Calculated properties

* Ag4In2SbAsSe8 [Cm]: PBEsol+D3 (remark: doubtful: it includes the strain energy of another functional's geometry) mixing enthalpy with respect to Aem2 Ag2InSbSe4 and Aem2 Ag2InAsSe4 0.760 meV/atom